First-principles data

Compound	System	Method	Remark	Result
a-HfO2 with F coverage of 6.7 nm⁻²	surface O atom (bonded to 3 Hf, and to Ti of the adsorbate; 3.2 Å below the adsorbate-free surface's top heavy atom) beside intact adsorbed TiCl4, surface coverage 0.84 nm⁻²	HSE06 ΔSCF on r2SCAN+rVV10 geometries	its lab check passed, but had no case like this; one small patch, and a learned potential made the glass; the surface is metastable, as it has a lower form; a bond of the surface opens	core-level O 1s binding energy (from the vacuum level of the adsorbate-free surface, calibrated to one measured line) 535.94 eV; core-level O 1s binding-energy shift (relative to the substrate's own line) 0.31 eV
hydroxyl-terminated wurtzite ZnO(0001) with bridging OH at a surface density of 5.6 nm⁻²	surface O atom (bonded to Zn, and to Si of the adsorbate; 0.1 Å above the adsorbate-free surface's top heavy atom) beside the adsorbed product of the step O-H* + SiH3(NiPr2) → O-SiH3* + HNiPr2, surface coverage 0.92 nm⁻²	r2SCAN ΔSCF on r2SCAN+rVV10 geometries	its lab check passed, but had no case like this; the slab has an unscreened polarization field; the slab's own field lowers the top's lines by roughly 0.2 eV against the substrate's; the product may have lower forms	core-level O 1s binding energy (from the vacuum level of the adsorbate-free surface, calibrated to one measured line) 533.98 eV; core-level O 1s binding-energy shift (relative to the substrate's own line) 0.70 eV; initial-state part of the O 1s shift (relative to the substrate's own line) 0.06 eV
OH-terminated α-cristobalite SiO2(101) bearing 4.9 single Si–OH groups per square nanometer	surface O atom (bonded to Si, and to Sb of the adsorbate; 0.3 Å below the adsorbate-free surface's top heavy atom) beside the adsorbed product of the step O-Sb(OEt)2* + H → O-Sb(OEt)* + EtOH (earlier: Sb(OEt)3 binds at O-H and loses OEt as EtOH), surface coverage 0.61 nm⁻²	HSE06 ΔSCF on r2SCAN+rVV10 geometries	its lab check passed, but had no case like this; the product may have lower forms; less sure, as electrons probably drifted into a level that the hole pulls down	core-level O 1s binding energy (from the vacuum level of the adsorbate-free surface, calibrated to one measured line) 536.86 eV; core-level O 1s binding-energy shift (relative to the substrate's own line) -1.09 eV
hydroxylated (1-102) surface of α-Al2O3 with OH coverages of 4.1 nm⁻² (terminal) and 4.1 nm⁻² (bridging)	O atom (bonded to H and C, and to Al of the surface; accepting an H bond from O, donating an H bond to O) of intact adsorbed MeOH, surface coverage 0.82 nm⁻²	PBEsol ΔSCF on r2SCAN+rVV10 geometries	-	core-level O 1s binding energy (from the vacuum level of the adsorbate-free surface, calibrated to one measured line) 538.51 eV; core-level O 1s binding-energy shift (relative to the substrate's own line) 2.65 eV